{"formula": "CsCl-type MnPd", "xc": "GGA-PBE", "remark": "doubtful: it includes the strain energy of another functional's geometry", "formation energy [eV per atom]": -0.2}
{"formula": "MoWS4", "case": "ultrathin sheet", "xc": "GGA-PBE", "electron affinity [eV]": 5.6}
{"formula": "Zn3S2Te", "sg": "P3m1", "xc": "WC", "calculated smallest direct gap [eV]": 0.241}
{"formula": "BiSbSe3", "sg": "R3m", "xc": "PET-OMAD-S+D3(BJ) (machine-learned potential)", "volume [Å³ per atom]": 26}
{"formula": "Al2In3As5", "sg": "Cm", "case": "-1.5% biaxial strain in the (001) plane", "xc": "r²SCAN", "longest distance from In to its first shell of neighbours [Å]": 2.646, "strain normal to the (001) plane [%]": 1.299}
{"formula": "Nb3Sb", "sg": "Pm-3n", "xc": "LDA", "density of states within about 0.2 eV of the Fermi level [states/eV per atom]": 0.608}
{"formula": "AuSbTe2", "sg": "R3m", "xc": "PBE+D3(BJ)", "calculated band gap [eV]": 0.0}
{"formula": "B3PAsSb", "sg": "P3m1", "xc": "MACE-MPA-0 (machine-learned potential)", "volume [Å³ per atom]": 15}
{"formula": "Ni5PtFe2Mn2", "sg": "P4mm", "xc": "GGA-PBE", "net magnetic moment [μB per atom]": 1.6}
{"formula": "HfZrCl8", "sg": "P2", "xc": "LAK", "remark": "doubtful", "hole mass (harmonic mean over directions) [m_e]": 2.086}
{"formula": "Sn2PdAu", "sg": "P-3m1", "xc": "GGA-PBE", "formation energy [eV per atom]": -0.4}
{"formula": "Al4Sb3P", "sg": "P-43m", "xc": "r²SCAN", "volume [Å³ per atom]": 27}